## KFePtO4 (Pnma, no. 62)
Boltzmann equation in r²SCAN+U results
remark: without scattering by spins
ratio of the lattice thermal conductivity in r2SCAN+U at 300 K in the best direction to that in the worst: 19.4
lattice thermal conductivity in r2SCAN+U at 300 K in the worst direction: 1.03 W/(m K)
mean lattice thermal conductivity at 300 K by the Boltzmann equation in r2SCAN+U: 8.48 W/(m K)

## GeVO4 (I4_1md, no. 109)
Boltzmann equation in r²SCAN+U results
remark: without scattering by spins
ratio of the lattice thermal conductivity in r2SCAN+U at 300 K in the best direction to that in the worst: 1.3
lattice thermal conductivity in r2SCAN+U at 300 K in the worst direction: 17.19 W/(m K)
mean lattice thermal conductivity at 300 K by the Boltzmann equation in r2SCAN+U: 18.82 W/(m K)

## Ca2Fe3Sb(PO4)6 (R3, no. 146)
Boltzmann equation in r²SCAN+U results
remark: without scattering by spins
ratio of the lattice thermal conductivity in r2SCAN+U at 300 K in the best direction to that in the worst: 1.3
lattice thermal conductivity in r2SCAN+U at 300 K in the worst direction: 1.17 W/(m K)
mean lattice thermal conductivity at 300 K by the Boltzmann equation in r2SCAN+U: 1.37 W/(m K)

## AgMnF6 (P-1, no. 2)
Boltzmann equation in r²SCAN+U results
remark: without scattering by spins
ratio of the lattice thermal conductivity in r2SCAN+U at 300 K in the best direction to that in the worst: 1.8
lattice thermal conductivity in r2SCAN+U at 300 K in the worst direction: 1.99 W/(m K)
mean lattice thermal conductivity at 300 K by the Boltzmann equation in r2SCAN+U: 2.96 W/(m K)

## CuTi2O5 (C2/c, no. 15)
Boltzmann equation in r²SCAN+U results
remark: without scattering by spins
ratio of the lattice thermal conductivity in r2SCAN+U at 300 K in the best direction to that in the worst: 1.4
lattice thermal conductivity in r2SCAN+U at 300 K in the worst direction: 4.77 W/(m K)
mean lattice thermal conductivity at 300 K by the Boltzmann equation in r2SCAN+U: 5.45 W/(m K)

## Ni3O4 (Cmmm)
Boltzmann equation in r²SCAN+U results
remark: without scattering by spins
ratio of the lattice thermal conductivity in r2SCAN+U at 300 K in the best direction to that in the worst: 2
lattice thermal conductivity in r2SCAN+U at 300 K in the worst direction: 17.4 W/(m K)
mean lattice thermal conductivity at 300 K by the Boltzmann equation in r2SCAN+U: 23.74 W/(m K)

## BaV4O9 (P2/c, no. 13)
Boltzmann equation in r²SCAN+U results
remark: without scattering by spins
ratio of the lattice thermal conductivity in r2SCAN+U at 300 K in the best direction to that in the worst: 2.4
lattice thermal conductivity in r2SCAN+U at 300 K in the worst direction: 1.86 W/(m K)
mean lattice thermal conductivity at 300 K by the Boltzmann equation in r2SCAN+U: 3.58 W/(m K)